crystal	space group	system	method	remark	result
HfSiO4	I41/amd	vacancy of O next to interstitial H, in its lowest form at each charge	r2SCAN	not checked against measurements	(-1/-2) defect level above the top of the valence band 5.13 eV; ∂(ε(-1/-2) − E_VBM)/∂P 21 meV/GPa; d(E_C − E_T)/dp, -1/-2 level 4 meV/GPa
bromellite (BeO)	-	Ru_Be center	HSE06	less sure for a partly filled d or f shell; the host's gap may be too narrow	(-1/-2) defect level above the top of the valence band 7.72 eV; (-1/-2) defect level below the bottom of the conduction band 1.85 eV; (-2/-3) defect level above the top of the valence band 8.01 eV; (-2/-3) defect level below the bottom of the conduction band 1.56 eV; (-3/-4) defect level above the top of the valence band 8.70 eV; (-3/-4) defect level below the bottom of the conduction band 0.87 eV
alpha-TeO2	P41212	Mo on Te's site	r2SCAN with HSE06 band edges	less sure for a partly filled d or f shell; the host's gap may be too narrow	(+2/0) defect level above the top of the valence band 2.15 eV; (+2/0) defect level below the bottom of the conduction band 2.01 eV; (0/-1) defect level above the top of the valence band 2.78 eV; (0/-1) defect level below the bottom of the conduction band 1.39 eV; (-1/-2) defect level above the top of the valence band 3.41 eV; (-1/-2) defect level below the bottom of the conduction band 0.76 eV
MgO	-	Hf_Mg center	r2SCAN with HSE06 band edges	spin-orbit coupling matters here, and is left out; less sure for a partly filled d or f shell; the host's gap may be too narrow	(+2/+1) defect level above the top of the valence band 5.66 eV; (+2/+1) defect level below the bottom of the conduction band 0.88 eV; (+1/0) defect level above the top of the valence band 6.39 eV; (+1/0) defect level below the bottom of the conduction band 0.15 eV
monoclinic ZrO2	P21/c	Re on Zr's site, in its lowest form at each charge	HSE06	not checked against measurements	(+1/0) defect level above the top of the valence band 3.00 eV; ∂(ε(+1/0) − E_VBM)/∂P 30 meV/GPa; d(E_C − E_T)/dp, +1/0 level -33 meV/GPa
beta-Si3N4	P63/m	Ir on Si's site, net spin 1 μB at charge -4 and 0 μB at charge -5	DD-r2SCAN	an unsure charge correction	(-4/-5) defect level above the top of the valence band 6.11 eV; (-4/-5) defect level below the bottom of the conduction band 0.84 eV
ferroelectric orthorhombic HfO₂	-	B_O center, substitutional site 4a, first coordination shell 3 × Hf and 1 × O, average site-to-neighbour distance 2.21 Å	HSE06	an unsure finite-size correction; the host's gap may be too narrow	(+5/+3) defect level above the top of the valence band 3.51 eV; (+5/+3) defect level below the bottom of the conduction band 2.57 eV
an adatom of Cl on free-standing monolayer GeS (puckered)	-	-	rev-vdW-DF2	one charge is never the lowest in HSE06 (negative U); its spin or shape changed in this method; such values missed their lab check	(0/-1) defect level above the top of the valence band 0.59 eV; (0/-1) defect level below the bottom of the conduction band 1.06 eV; ε(0/-1) vs. vacuum -4.56 eV
cubic diamond (C)	-	Hf_C center, total spin moment of 1 μB in the +1 charge state and 0 μB in the 0 charge state	DD-r2SCAN	-	(+1/0) defect level above the top of the valence band 0.63 eV; (+1/0) defect level below the bottom of the conduction band 4.96 eV
beta-SiC	-	Na_Si center	HSE06	-	(0/-1) defect level above the top of the valence band 1.64 eV; (0/-1) defect level below the bottom of the conduction band 0.59 eV
interstitial Te inside the layer in free-standing monolayer GaTe	-	-	rev-vdW-DF2	the same atoms are lower as another defect; such values missed their lab check	(+1/0) defect level above the top of the valence band -0.20 eV; (+1/0) defect level below the bottom of the conduction band 1.65 eV; ε(+1/0) vs. vacuum -5.69 eV; (0/-2) defect level above the top of the valence band 1.81 eV; (0/-2) defect level below the bottom of the conduction band -0.36 eV; ε(0/-2) vs. vacuum -3.69 eV
Zn-for-Mo substitution in a freestanding 2H-phase MoTe₂ monolayer	-	-	HSE06	such values missed their lab check	(+1/0) defect level above the top of the valence band 0.21 eV; (+1/0) defect level below the bottom of the conduction band 1.36 eV; ε(+1/0) vs. vacuum -5.00 eV; (0/-1) defect level above the top of the valence band 0.87 eV; (0/-1) defect level below the bottom of the conduction band 0.70 eV; ε(0/-1) vs. vacuum -4.35 eV
C on B's site beside an adatom of H in free-standing monolayer h-BN	-	-	dielectric-dependent range-separated hybrid r2SCAN	one charge is never the lowest in HSE06 (negative U); such values missed their lab check	(+1/0) defect level above the top of the valence band 0.51 eV; ε(+1/0) vs. vacuum -7.33 eV
wurtzite CdSe	P6₃mc, #186	Cᵢ center	DD-RSH-CAM	a lower state may be missing; spin-orbit coupling matters here, and is left out; this method missed its lab check	(+3/+1) defect level above the top of the valence band 0.72 eV; (+3/+1) defect level below the bottom of the conduction band 1.39 eV; (+1/0) defect level above the top of the valence band 1.30 eV; (+1/0) defect level below the bottom of the conduction band 0.80 eV
In₃AlAs₄	P4̄3m, #215	C_In center, ordered phase of the alloy	HSE06 + a hydrogenic model with r2SCAN's band mass	spin-orbit coupling matters here, and is left out; this method missed its lab check	(+1/0) defect level above the top of the valence band 1.04 eV; (+1/0) defect level below the bottom of the conduction band 0.00 eV
Ge	-	(Sb_Ge + V_Ge) complex, total spin moment of 2 μB in the -1 charge state and 1 μB in the -2 charge state	DD-r2SCAN	the spin is unsure; depends on the cell's size	(-1/-2) defect level above the top of the valence band 0.35 eV; (-1/-2) defect level below the bottom of the conduction band 0.36 eV
niobium substituting for tungsten next to one hydrogen adatom in free-standing monolayer 2H-WSe₂	-	-	HSE06	the same atoms are lower as another defect; a charge is only barely stable; such values missed their lab check	(0/-1) defect level above the top of the valence band 2.03 eV; (0/-1) defect level below the bottom of the conduction band 0.05 eV; ε(0/-1) vs. vacuum -3.45 eV
C-type Y₂O₃	-	Auᵢ center	DD-RSH-CAM	a lower state may be missing; spin-orbit coupling matters here, and is left out; the carriers may be the host's own; less sure for a partly filled d or f shell; an unsure finite-size correction; a charge may not be stable; the host's gap may be too wide; this method missed its lab check	(+5/+4) defect level above the top of the valence band 0.87 eV; (+5/+4) defect level below the bottom of the conduction band 6.21 eV
alpha-quartz GeO₂	-	Ruᵢ center	HSE06	a lower state may be missing; less sure for a partly filled d or f shell; a charge may not be stable; the host's gap may be too narrow; this method missed its lab check	(+2/+1) defect level above the top of the valence band 3.63 eV; (+2/+1) defect level below the bottom of the conduction band 2.22 eV; (+1/0) defect level above the top of the valence band 3.80 eV; (+1/0) defect level below the bottom of the conduction band 2.06 eV
manganese interstitial embedded in the layer of an unsupported 2H-WS₂ monolayer	-	-	rev-vdW-DF2	the same atoms are lower as another defect; such values missed their lab check	(-1/-2) defect level above the top of the valence band 2.66 eV; (-1/-2) defect level below the bottom of the conduction band -0.80 eV; ε(-1/-2) vs. vacuum -3.27 eV
Si	-	(N_Si + Zn_Si) complex, most stable geometry for each charge state	DD-r2SCAN	-	(0/-1) defect level above the top of the valence band 0.23 eV; ∂(ε(0/-1) − E_VBM)/∂P 16 meV/GPa; d(E_C − E_T)/dp, 0/-1 level -33 meV/GPa
ZnInGaO₄	R3m, #160	Nᵢ center	r2SCAN with HSE06 band edges	a lower state may be missing; an unsure finite-size correction; a charge may not be stable; the host's gap may be too narrow	(+3/+2) defect level above the top of the valence band 0.90 eV; (+3/+2) defect level below the bottom of the conduction band 2.13 eV
interstitial Sb in a-SiCN:H with 39 at.% H	-	averaged over the lowest-energy site in each cell	PBEsol on r2SCAN geometries	not checked against measurements; the glass is a bond-switching model	(+1/0) defect level above the top of the valence band 1.01 eV; (0/-1) defect level above the top of the valence band 1.85 eV
ZnO	-	(Li_Zn + V_Zn) complex, most stable geometry for each charge state	r2SCAN	the pair may not be bound; its two charges lie on unlike sites or axes; not checked against measurements	(-2/-3) defect level above the top of the valence band 1.13 eV; ∂(ε(-2/-3) − E_VBM)/∂P 10 meV/GPa; d(E_C − E_T)/dp, -2/-3 level 0 meV/GPa
sellaite (MgF₂)	-	Pᵢ center	r2SCAN with HSE06 band edges	a lower state may be missing; an unsure finite-size correction; a charge may not be stable; the host's gap may be too narrow	(-2/-3) defect level above the top of the valence band 8.28 eV; (-2/-3) defect level below the bottom of the conduction band 1.19 eV
a vacancy of S beside a vacancy of S across the layer in free-standing monolayer SnS (puckered)	-	-	r2SCAN+rVV10 + spin-orbit coupling	an unsure charge correction; such values missed their lab check	(+2/+1) defect level above the top of the valence band 0.34 eV; (+2/+1) defect level below the bottom of the conduction band 1.45 eV; ε(+2/+1) vs. vacuum -4.62 eV; (-1/-2) defect level above the top of the valence band 1.41 eV; (-1/-2) defect level below the bottom of the conduction band 0.38 eV; ε(-1/-2) vs. vacuum -3.55 eV
rhombohedral LiNbO₃	R3c, #161	Niᵢ center	HSE06	a lower state may be missing; less sure for a partly filled d or f shell; a charge may not be stable; the host's gap is unsure; this method missed its lab check	(+4/+3) defect level above the top of the valence band 1.55 eV; (+4/+3) defect level below the bottom of the conduction band 3.68 eV; (+3/+2) defect level above the top of the valence band 1.59 eV; (+3/+2) defect level below the bottom of the conduction band 3.64 eV; (+2/+1) defect level above the top of the valence band 4.40 eV; (+2/+1) defect level below the bottom of the conduction band 0.83 eV
Y₃Al₅O₁₂ garnet	-	Sb_Y center	DD-RSH-CAM	the host's gap may be too wide	(+2/0) defect level above the top of the valence band 3.51 eV; (+2/0) defect level below the bottom of the conduction band 4.57 eV
interstitial Sb solute atom in organically modified silicate glass (SiCOH) with two methyl groups to every three Si	-	averaged over the lowest-energy site in each cell	r2SCAN	not checked against measurements; the glass is a bond-switching model	(+2/+1) defect level above the top of the valence band 0.30 eV; (+1/0) defect level above the top of the valence band 2.46 eV; (0/-1) defect level above the top of the valence band 4.69 eV
interstitial Y solute atom in hydrogen-containing amorphous silicon nitride (SiN:H, 20% H)	-	averaged over the lowest-energy site in each cell	r2SCAN+rVV10 on r2SCAN geometries	not checked against measurements; the glass is a bond-switching model	(+3/+1) defect level above the top of the valence band 1.01 eV
Ge₄Se₃S	P1̄, #2	La_Ge center, ordered alloy, host site 2i (neighbors: 1 × S, 2 × Se, ⟨d⟩ = 2.53 Å)	DD-RSH-CAM + a hydrogenic model with r2SCAN's band mass	less sure for a partly filled d or f shell; this method missed its lab check	(+1/0) defect level above the top of the valence band 1.40 eV; (+1/0) defect level below the bottom of the conduction band 0.01 eV
Cl_Bi in free-standing monolayer BiOCl	-	-	r2SCAN+rVV10 + spin-orbit coupling	such values missed their lab check	(+2/0) defect level above the top of the valence band 0.23 eV; (+2/0) defect level below the bottom of the conduction band 2.61 eV; ε(+2/0) vs. vacuum -7.50 eV